Computed values

PBEsol + Landauer transport predicts that the Ag-decorated Σ5(001) twist GB in fcc-Rh (substituting for Rh, 2.77 solute atoms per nm²) (remark: the same calculation in r2SCAN missed its lab check on pure metals' clean boundaries; may not be converged) has a specific resistance added to the clean boundary's of 0.087 fΩ m², a specific resistance of 0.509 fΩ m², a mean electron reflection probability of 54.6 % and a Landauer conductance per area of 1.073 ×10¹⁵ S/m².

r2SCAN + Landauer transport gives the bcc W Σ9 (114)[1-10] symmetrical tilt grain boundary containing Mo (substituting for W, 4.69 solute atoms per nm²) (remark: this method missed its lab check on pure metals' clean boundaries; may not be converged) a specific resistance added to the clean boundary's of 0.040 fΩ m², a specific resistance of 1.36 fΩ m², a mean electron reflection probability of 54.2 % and a Landauer conductance per area of 0.3986 ×10¹⁵ S/m².

r2SCAN + Landauer transport predicts that Mn substitutionals on Si sites at the (113) TB in C54 TiSi2 (1.4 solute atoms per nm², with a the shortest axis and c the longest) (remark: this method missed its lab check on pure metals' clean boundaries; the solute changed the boundary's structure; may not be converged) has a specific resistance added to the clean boundary's of 0.32 fΩ m², a specific resistance of 1.99 fΩ m², a mean electron reflection probability of 54.5 % and a Landauer conductance per area of 0.2735 ×10¹⁵ S/m².

r2SCAN + Landauer transport gives Ru segregated at the fcc Ir Σ5 (310)[001] symmetric tilt GB (substituting for Ir, 1.07 solute atoms per nm²) (remark: this method missed its lab check on pure metals' clean boundaries; may not be converged) a specific resistance added to the clean boundary's of 0.013 fΩ m², a specific resistance of 0.802 fΩ m², a mean electron reflection probability of 62.1 % and a Landauer conductance per area of 0.7742 ×10¹⁵ S/m².

LAK + Landauer transport predicts that substitutional Ti on the Al site at the Σ5(210)[001] symmetric tilt grain boundary of CsCl-type NiAl (1.36 solute atoms per nm²) (remark: the same calculation in r2SCAN missed its lab check on pure metals' clean boundaries; may not be converged) has a specific resistance added to the clean boundary's of 0.102 fΩ m², a specific resistance of 0.954 fΩ m², a mean electron reflection probability of 49.2 % and a Landauer conductance per area of 0.5155 ×10¹⁵ S/m².

r2SCAN + Landauer transport predicts that the Al-doped Σ7 (0001) twist grain boundary of hcp Ru (substituting for Ru, 0.75 solute atoms per nm²) (remark: this method missed its lab check on pure metals' clean boundaries; may not be converged) has a specific resistance added to the clean boundary's of 0.046 fΩ m², a specific resistance of 0.673 fΩ m², a mean electron reflection probability of 53.1 % and a Landauer conductance per area of 0.7896 ×10¹⁵ S/m².

r2SCAN + Landauer transport gives Mn substituting for Co at the Σ9 (221)[1-10] symmetric tilt grain boundary in fluorite CoSi2 (2.36 solute atoms per nm²) (remark: this method missed its lab check on pure metals' clean boundaries; a lower, rearranged form isn't counted; what a magnetic solute adds depends strongly on the functional; the functionals differ on the solute's moment; may not be converged) a specific resistance added to the clean boundary's of -0.23 fΩ m², a specific resistance of 1.75 fΩ m², a mean electron reflection probability of 58.7 % and a Landauer conductance per area of 0.3356 ×10¹⁵ S/m².

PBEsol + Landauer transport gives Zn at the Σ11 (113)[1-10] symmetric tilt grain boundary in fcc Al (substituting for Al, 7.56 solute atoms per nm²) (remark: the same calculation in r2SCAN missed its lab check on pure metals' clean boundaries; may not be converged) a specific resistance added to the clean boundary's of 0.063 fΩ m², a specific resistance of 0.353 fΩ m², a mean electron reflection probability of 34.9 % and a Landauer conductance per area of 0.9878 ×10¹⁵ S/m².